First-principles data

r²SCAN gives Y_i^0 in YPd3Au4 [C2/m, No. 12] (32 atoms/cell) (remark: doubtful: a label or description may not fit the structure that was computed) an average DOS within approximately ±0.4 eV of the Fermi level of 0.372 states/eV per atom.
r²SCAN gives the MgCu5 (10-10) surface [R32, No. 155] (7.8 Å thick) a calculated VBM–CBM gap of 0.00 eV.
LDA predicts that Au2Sn3 [R-3c] (remark: doubtful: it includes the strain energy of another functional's geometry) has an E_f of -0.15 eV/atom.
HSE predicts that Se_i^0 in Y4ZnSe3 [Pm-3m, No. 221] (32 atoms/cell) has a calculated HOMO-LUMO gap of 0.000 eV.
SevenNet-0 (machine-learned potential) gives ZrPtGe [P6_3mc, No. 186] (remark: without LO-TO splitting) an ω_max(Γ) of 203 cm-1.
r²SCAN+SOC predicts that Ta2PtPd4 [C2/m] has an average DOS within approximately ±0.2 eV of the Fermi level of 0.490 states/eV per atom.
HSE predicts that the VPtB (001) surface [Cmcm, No. 63] (4.4 Å thick) (remark: doubtful: it includes the strain energy of another functional's geometry) has a surface energy γ of 3.00 J m⁻².
Stillinger-Weber (force field) predicts that CdZn3STe3 [Pmm2, No. 25] has a V/N of 27.3 A^3/atom.
HSEsol predicts that a (11-20)-oriented surface of discandium carbide (Sc2C) [P-3m1, No. 164] (8.2 Å thick) has an average DOS within approximately ±0.2 eV of the Fermi level of 0.455 states/eV per atom.
HSE predicts that K4Mg4As2BiSb [I4mm] has an E_f of -0.69 eV/atom.
GGA-PBEsol gives TiCo2Al [Imm2, No. 44] a cell length a of 3.105 Å, a unit cell dimension b of 3.780 Å, a length of lattice vector c of 8.230 Å, a crystal density of 6.625 g/cc, an average nearest-neighbor distance of 2.446 Å and a shortest interatomic distance d_min of 2.446 Å.
LDA predicts that CsCl-type AlY has an average DOS within approximately ±0.2 eV of the Fermi level of 0.363 states/eV per atom and a Fermi-surface average of vF of 5.361 10⁵ m/s.